First-principles data

- the reaction SiH4* → SiH3* + H* on Si-terminated Mo3Si(110) precovered with 6.7 I per nm², 1.35 nm² cell: RPBE//rev-vdW-DF2 (remark: the layer rearranges into a higher form than its reference, and a lower one may exist) E$_{TS}$ − E(separately adsorbed products) 0.52 eV, energy of the activated complex relative to the reactant in the gas phase 1.61 eV
- HfB$_{2}$ (P6/mmm), Cr interstitial migration: r²SCAN (remark: not checked against measurements; may not be converged with the cell's size) formation energy of the highest transition state for Cr migration, referenced to bulk Cr 11.91 eV
- α-cristobalite SiO$_{2}$(101) with single silanols (one OH per surface Si) at 4.9 per nm², reaction O-Fe(iPr-amd)* + H2O → O-Fe(OH)* + HiPr-amd (co-reactant's ligand exchange; following O-H* + Fe(iPr-amd)2 → O-Fe(iPr-amd)* + HiPr-amd; the grafted Fe is bonded to one O and one OH of the surface; iPr-amd = N,N'-diisopropylacetamidinato), lateral cell area of 1.63 nm²: HSE06-D3(BJ)//r2SCAN+rVV10 (remark: r2SCAN+rVV10 missed its lab check on barriers; a higher saddle may lie on the way; a lower path may exist) activation energy from the adsorbed state 0.71 eV, energy of the transition state above the separated reactants -0.08 eV, reverse reaction barrier relative to the adsorbed product state 0.91 eV, overall energy barrier including desorption (largest rise from any state to a later one) 1.81 eV
- amorphous mixed oxide of indium, gallium and zinc in the atomic proportions 1:4:1, O atom (bonded to 2 Ga and 1 Zn; 2.73 Å from the defect) at interstitial H (charge -1; as a hydroxyl; nearest metals Ga at 2.3 Å, Zn at 2.6 Å, Ga at 2.6 Å, In at 2.8 Å and Zn at 2.9 Å): r²SCAN (remark: not checked against measurements; a learned potential made the glass; metals trap two of the electrons, and in HSE06 such forms are almost never as stable as charge +1; includes a lasting rearrangement of the glass; without the cell's charged background, about 0.2 eV higher per unit of positive charge; with the core hole its sign may differ) initial-state contribution to the O 1s binding energy shift from the average over O atoms in the defect-free film 0.43 eV, initial-state contribution to the O 1s binding energy shift, referenced to the same atom with no defect present -0.04 eV
- MgO (Fm$\bar{3}$m), cleavage along the (111) plane, fracture surfaces ending in O and Mg layers respectively, originally 1.21 Å apart: r²SCAN surface broken bond density D$_{b}$ 39.4 per nm², longitudinal elastic constant normal to the plane 383 GPa
- zinc-blende SiC, Al$_\text{C}$, defect charge +1, spin magnetic moment 2 μ$_{B}$: HSE06 (partly with r2SCAN force constants) + T-matrix (remark: not checked against measurements; the defect's scattering is probably a little low; a charged defect's resonance can depend on the cell's size; leaves out scattering by the defect's spin or reorientation; rough, as its electronic state depends on the k-points) frequency of the lowest phonon-scattering resonance, sharp or broad, determined from scattering phase shifts 4.8 THz
- TaN (Fm$\bar{3}$m), freestanding [111]-oriented nanowire, 0.42 nm in diameter,, 10 atoms per unit cell, composition Ta$_{5}$N$_{5}$: PBEsol on rescaled r2SCAN geometries smearing-broadened DOS(E$_{F}$) for an in-gap Fermi level 0.0004 states/(eV atom)
- tetragonal (P42/nmc) HfO2 with Mg on 3.12% of the cation sites and Mo on 3.12% of the cation sites, stress-free, one quasi-random Hf30MgMoO64 cell: HSE (remark: not checked against measurements; the tetragonal cell is distorted, and is tetragonal only on average) calculated bandgap energy (counting any defect levels) 3.78 eV